formula  system  theory  length of the new Si-F bond in the product (shorter of two) [Å]  length of the new Si-F bond in the product (longer of two) [Å]
(2×1)-reconstructed Si(100) surface with each dimer atom capped by a single Br  etch step (*Si)2(*SiBr)SiBr + F2(g) → (*Si)2SiBrF + *SiBrF (F2 breaking the Si-Si dimer bond), lateral cell size: 1.18 nm²  r²SCAN+rVV10  1.65  1.65